Calculations on dissociation of adsorbed SiClCH₃ into SiCH₃* and Cl* on Si-terminated NiSi₂(111) with RPBE//rev-vdW-DF2 yield a transition-state energy relative to the adsorbed reactant of 0.24 eV. With optB88-vdW//rev-vdW-DF2, we obtain for the reaction MoO(PhMe)* → Mo(PhMe)* + O* on Mo(110) (remark: the same calculation in rev-vdW-DF2 missed its lab check; the saddle has no imaginary mode on a rigid slab) a transition-state energy relative to the adsorbed reactant of 0.74 eV. Calculations on the reaction Al(C2H5)(acac)* → Al(acac)* + C2H5* on Al/Rh-terminated RhAl(110) (acac: acetylacetonate) with optB88-vdW//rev-vdW-DF2 (remark: the same calculation in rev-vdW-DF2 missed its lab check) yield a transition-state energy relative to the adsorbed reactant of 0.83 eV. With RPBE//rev-vdW-DF2, we obtain for the reaction Al(EtCp)I2* → AlI2* + (EtCp)* on Al/Ir-terminated IrAl(110) (remark: the barrier may be too low, as DFT didn't follow the whole path; the barrier may be far too high, as the path may not begin at the reactant's lowest pose) a transition-state energy relative to the adsorbed reactant of 1.17 eV and an ETS relative to the gas-phase reactant of -0.37 eV. With optB88-vdW//rev-vdW-DF2, we obtain for the reaction Pt(CH₃)(CO)₂* → Pt(CH₃)(CO)* + CO* on Si-terminated PtSi(011) (axes b < a < c) (remark: the same calculation in rev-vdW-DF2 missed its lab check) a transition-state energy relative to the adsorbed reactant of 0.24 eV. With optB88-vdW//rev-vdW-DF2, we obtain for the reaction BN(C(CH3)(NCH3))(CH3)* → Me-amd* + B* on Ru(0001) (Me-amd: N,N'-dimethylacetamidinate) (remark: the same calculation in rev-vdW-DF2 missed its lab check) a transition-state energy relative to the adsorbed reactant of 1.13 eV. Calculations on the dissociation of adsorbed HCOOH into adsorbed COOH and H on CH₂CHCH₂-precovered Rh(111) (3.0 CH₂CHCH₂ per nm²) (slab cell with a surface area of 1.01 nm²) with r2SCAN+rVV10//rev-vdW-DF2 (remark: the same calculation in rev-vdW-DF2 missed its lab check on clean surfaces' barriers; the slab's lower magnetic state isn't used) yield a transition-state energy relative to the adsorbed reactant of 0.18 eV and a reverse reaction barrier with respect to separately adsorbed products of 1.15 eV. Calculations on the reaction CuI* → Cu* + I* on Al-terminated θ-CuAl2(001) precovered with 10.9 Al per nm² (slab cell with a surface area of 1.46 nm²) with rev-vdW-DF2 (remark: this method missed its lab check on clean surfaces' barriers; an adsorbed state may be short-lived; it may split as it lands; the saddle has no imaginary mode on a rigid slab) yield a transition-state energy relative to the adsorbed reactant of 0.17 eV. Calculations on dissociation of adsorbed SiH₂N(CH₃)₂ into SiHN(CH₃)₂* and H* on Si-terminated Mo₅Si₃(110) with r2SCAN+rVV10//rev-vdW-DF2 (remark: the same calculation in rev-vdW-DF2 missed its lab check; the barrier may be too low, as DFT didn't follow the whole path) yield a transition-state energy relative to the adsorbed reactant of 0.68 eV. Calculations on the decomposition of Al(N(CH₃)₂)2* to Al(N(CH₃)₂)* and N(CH₃)₂* on the Al/Sc-terminated (111) surface of Al₃Sc with rev-vdW-DF2 (remark: this method missed its lab check) yield a transition-state energy relative to the adsorbed reactant of 0.73 eV. Calculations on the dissociation of adsorbed TiNI₂ into adsorbed TiNI and I on the N/Ti-terminated TiN(100) surface with rev-vdW-DF2 (remark: this method missed its lab check; the saddle has no imaginary mode on a rigid slab) yield a transition-state energy relative to the adsorbed reactant of 1.31 eV. Calculations on the dissociation of adsorbed Mo(NH₃)F₃ into adsorbed Mo(NH₃)F₂ and F on Mo/N-terminated β-Mo₂N(001) with rev-vdW-DF2 (remark: this method missed its lab check) yield a transition-state energy relative to the adsorbed reactant of 0.35 eV.